Relaxed structures from a DFT study of the aqueous cleavage of the Si-N bond of Si(OSi(OH)3)(OH)2-NHSiH3 (a cluster model of nitride with silica on it) by F⁻ with NH4⁺; 3 further explicit waters, its parts already together

They can include metastable forms and fragments. Learned potentials proposed many of the starting structures.

The reactants' complex (1 F, 19 H, 2 N, 9 O and 3 Si atoms, singlet), relaxed in B3LYP-D4 in a continuum of water:
34
pbc="F F F"
O 1.494 -0.268 -2.412
Si 1.124 -0.798 -0.924
O 2.484 -1.009 -0.027
O 0.272 -2.188 -1.054
O 0.287 0.318 -0.086
Si -1.212 0.951 0.154
O -2.023 0.083 1.262
O -2.069 0.886 -1.253
N -0.911 2.575 0.571
Si 0.617 3.396 0.548
F -0.589 -1.263 2.86
N 1.802 -0.202 2.674
O -0.281 -3.297 1.281
O -2.342 -1.713 -1.999
O -0.345 1.433 -3.402
H 0.849 0.349 -2.855
H 3.091 -1.737 -0.231
H 0.045 -2.652 -0.19
H -1.481 -0.43 1.941
H -2.304 -0.031 -1.558
H -1.705 3.13 0.894
H 0.364 4.82 0.874
H 1.57 2.842 1.546
H 1.27 3.304 -0.782
H 0.83 -0.625 2.788
H 2.212 -0.522 1.778
H 1.736 0.821 2.66
H 2.405 -0.485 3.453
H -0.428 -2.544 1.922
H -1.114 -3.792 1.27
H -2.415 -1.827 -2.958
H -1.429 -2.005 -1.776
H -0.742 1.145 -4.238
H -1.059 1.335 -2.731

The products' complex (1 F, 19 H, 2 N, 9 O and 3 Si atoms, singlet), relaxed in B3LYP-D4 in a continuum of water:
34
pbc="F F F"
O 0.981 2.297 1.838
Si -0.122 1.203 1.374
O -1.242 1.16 2.557
O -0.875 1.597 -0.036
O 0.596 -0.256 1.174
Si 0.525 -1.705 0.428
O -0.676 -2.517 1.234
O 0.359 -1.674 -1.137
N 3.315 2.383 0.417
Si 3.946 0.779 0.109
F 1.909 -2.437 0.861
N -2.156 -1.805 -2.056
O -3.256 0.292 -0.484
O -2.892 -0.927 2.002
O 0.375 0.735 -2.215
H 1.84 2.345 1.313
H -1.912 0.432 2.469
H -0.391 1.372 -0.884
H -0.952 -3.377 0.883
H -1.138 -1.804 -1.719
H 3.097 2.926 -0.423
H 5.319 0.781 -0.464
H 3.978 0.049 1.397
H 3.032 0.121 -0.848
H 3.903 2.97 1.015
H -2.193 -1.641 -3.067
H -2.596 -2.708 -1.852
H -2.67 -1.046 -1.56
H -2.469 0.876 -0.357
H -3.99 0.874 -0.729
H -2.197 -1.58 1.772
H -3.188 -0.573 1.134
H 0.455 -0.202 -1.859
H 1.286 1.059 -2.286

An intermediate (1 F, 19 H, 2 N, 9 O and 3 Si atoms, singlet), relaxed in B3LYP-D4 in a continuum of water:
34
pbc="F F F"
O -1.309 -1.78 -1.561
Si -0.975 -0.155 -1.537
O 0.108 0.076 -2.745
O -2.358 0.625 -1.922
O -0.407 0.259 -0.096
Si 0.539 1.367 0.851
O 0.336 2.601 -0.296
O 1.902 0.344 0.67
N -0.543 1.168 2.19
Si -1.974 0.212 2.195
F 1.542 2.445 1.802
N 1.073 -2.288 1.217
O 2.51 -0.754 -1.751
O 1.155 -3.197 -1.462
O -2.219 3.176 -1.026
H -1.885 -2.127 -0.863
H 1.036 -0.186 -2.531
H -2.417 1.57 -1.623
H 0.813 3.411 -0.064
H 2.681 0.667 1.148
H -0.327 1.676 3.045
H -1.733 -1.245 1.996
H -2.586 0.362 3.546
H -2.998 0.625 1.202
H 1.444 -1.318 1.099
H 0.1 -2.242 1.539
H 1.108 -2.765 0.284
H 1.632 -2.806 1.901
H 3.371 -0.473 -2.095
H 1.75 -2.449 -1.688
H 2.406 -0.325 -0.865
H 0.257 -2.838 -1.628
H -2.742 3.31 -0.221
H -1.287 3.053 -0.71

An intermediate (1 F, 19 H, 2 N, 9 O and 3 Si atoms, singlet), relaxed in B3LYP-D4 in a continuum of water:
34
pbc="F F F"
O -1.945 0.986 -0.787
Si -1.269 1.142 0.693
O -0.721 2.672 0.86
O -2.335 0.901 1.91
O -0.048 0.078 0.852
Si 0.908 -1.096 0.219
O 1.876 -1.967 1.253
O 1.019 -1.227 -1.443
N 2.399 0.188 0.116
Si 3.149 0.692 1.677
F -0.346 -2.292 0.29
N -2.812 -1.424 -1.431
O 1.339 2.767 -0.951
O -2.445 -1.836 2.094
O 0.057 1.156 -2.742
H 0.502 0.329 -2.462
H 0.023 2.898 0.251
H -2.5 -0.059 2.087
H 1.477 -2.774 1.608
H -2.319 0.055 -1.05
H 3.124 -0.208 -0.495
H 4.231 -0.26 1.992
H 3.705 2.049 1.473
H 2.112 0.72 2.723
H 2.07 1.038 -0.373
H -2.865 -1.594 -2.438
H -2.129 -2.081 -1.046
H -3.723 -1.671 -1.039
H 1.844 3.524 -1.282
H 0.944 2.324 -1.745
H -1.735 -2.083 1.468
H -3.251 -2.23 1.724
H -0.75 1.165 -2.179
H 0.417 -1.88 -1.831

An intermediate (1 F, 19 H, 2 N, 9 O and 3 Si atoms, singlet), relaxed in B3LYP-D4 in a continuum of water:
34
pbc="F F F"
O -0.054 2.637 0.3
Si -0.629 1.71 1.523
O -0.326 2.51 2.922
O -2.25 1.533 1.49
O 0.087 0.258 1.503
Si 0.811 -0.93 0.594
O 1.88 -1.909 1.426
O 0.691 -0.902 -1.007
N 2.482 0.35 0.449
Si 3.438 0.661 1.925
F -0.506 -2.035 0.872
N -1.07 -2.406 -2.162
O -2.705 0.009 -2.253
O -2.956 -0.813 0.385
O -0.286 1.259 -2.009
H -0.117 2.243 -0.61
H 0.573 2.835 3.08
H -2.582 0.671 1.113
H 1.476 -2.719 1.771
H -1.848 -1.772 -2.399
H 3.069 -0.064 -0.282
H 4.427 -0.425 2.067
H 4.138 1.961 1.785
H 2.527 0.723 3.085
H 2.123 1.218 0.038
H -0.703 -2.831 -3.018
H -0.293 -1.806 -1.644
H -1.416 -3.148 -1.546
H -3.409 0.536 -2.659
H -1.895 0.578 -2.254
H -2.14 -1.33 0.541
H -2.917 -0.554 -0.565
H 0.212 1.547 -2.789
H 0.168 0.407 -1.67
